First-principles data

[HSE06] Ca₂PdIrF₈ (P1̄): formation energy = -2.62 eV per atom
[r2SCAN] Cs₄Bi₃O₂F₁₅ (210) surface (Pmm2) (remark: perhaps lowered by a distortion): surface energy = 0.06 J/m²
[r2SCAN] Co₃WN₅ (C222₁): largest atomic moment = 1.91 μB, magnetisation = 0.00 T, size of the spin polarisation at Fermi level = 0.00 %
[PBEsol] CeCoB₄ (Pbam), compare: structure: volume in PBEsol = 9.66 Å³ per atom, formation energy in PBEsol = -0.567 eV per atom, largest moment on an atom in PBEsol = 0.00 μB
[r²SCAN+U] CrTc₂O₂F₇ (101̄) surface (C2): surface energy = 1.22 J/m²
[r2SCAN] KTlBiF6 (P3): density = 6.92 g/cm³, energy above competing phases = 24 meV/atom, cohesive energy = 3.68 eV/atom
[r²SCANh] Y₂O₂(O₂) (P2₁/c): calculated band gap = 5.36 eV
[PBEsol+DMFT at 600 K] CuSiO₃ (Pbcm), double counting: following, bands: pbesol, kelvin: 600: magnetic ions' share of the states at the poorer edge of the gap by DMFT, taken as 0 if there is no gap or a wide band sets it = 49 %
[r²SCAN+U] La₂CuFeO₆ (Pmn2₁): density = 6.91 g/cm³, energy above competing phases = -3 meV/atom
[r2SCAN] PtSiO₄ (P3̄): volume = 13.9 Å³ per atom
[r2SCAN] Ca₄CoN₄ (I4/m): magnetic moment = 0.00 μB per atom
[r2SCAN] Zn4Te3Se (P-43m): shear modulus = 26 GPa, Young's modulus = 67 GPa
[r2SCAN] Nb₄Tc₂O₁₅ (P1̄): bulk modulus = 122 GPa
[G0W0 with spin-orbit coupling] LiBiO₃ (Pccn): calculated band gap = 1.81 eV; vs experiment: optical gap = 1.7 eV (diffuse reflectance)
[r²SCAN+rVV10] BaAgSb (P6₃/mmc): bulk modulus = 46 GPa
[r2SCAN] Co₃MoN₄ (R3m): magnetic moment = 0.00 μB per atom
[r2SCAN] Ba2CaRuSb3 (Cmcm): density = 5.51 g/cm³, energy above competing phases = 331 meV/atom, cohesive energy = 3.57 eV/atom, states at Fermi level = 0.30 per eV per atom
[r2SCAN] ScTi₃N₅ (Cmcm): calculated band gap = 0.00 eV
[r2SCAN] Hf₂MnIr (Fm3̄m): bulk modulus = 203 GPa
[r²SCAN+rVV10] BiCuTiO₄ (Pc): formation energy = -2.02 eV per atom
[r²SCAN+rVV10] Zn₂SiO₃Se (I4/mmm): formation energy = -1.97 eV per atom
[r2SCAN] La₄Zn₅P (P2/m): density = 6.18 g/cm³, energy above competing phases = 38 meV/atom, cohesive energy = 3.28 eV/atom, states at Fermi level = 0.80 per eV per atom
[r2SCAN] FeRe₂N₃ (P4/mmm): largest atomic moment = 2.85 μB, magnetisation = 0.00 T, size of the spin polarisation at Fermi level = 0.00 %, lead of parallel spins over the best other order = -117.9 meV per magnetic atom
[PBEsol+DMFT at 600 K with a fixed double counting] LuScCr₄Si₄ (P4/mmm), double counting: fixed, bands: pbesol, kelvin: 600: magnetic ions' share of the states at the poorer edge of the gap by DMFT, taken as 0 if there is no gap or a wide band sets it = 0.00 %
[r2SCAN] Hf2Ni9Ge (R3m): shear modulus = 92 GPa, Young's modulus = 239 GPa
[r²SCAN+rVV10] MoPNSe3 (Pmc21): density = 4.68 g/cm³, energy above competing phases = 485 meV/atom, cohesive energy = 3.77 eV/atom, states at Fermi level = 0.17 per eV per atom
[r2SCAN] NiAuB (P4/nmm): volume = 11.3 Å³ per atom
[r2SCAN] HfV₂Co (Cm): magnetic moment = 0.01 μB per atom
[r²SCAN+DMFT at 600 K with a fixed double counting] Ba₂Rh₅B₄ (Fmmm): magnetic ions' share of the states at the poorer edge of the gap by DMFT, taken as 0 if there is no gap or a wide band sets it = 0.00 %
[r2SCAN] Pa₂CoAl₃ (P6₃/mmc): formation energy = -0.33 eV per atom
[r2SCAN] Lu₂Co₁₅Ru₂ (Cm): bulk modulus = 174 GPa
[r2SCAN] FeZn (P4/mmm): calculated band gap = 0.00 eV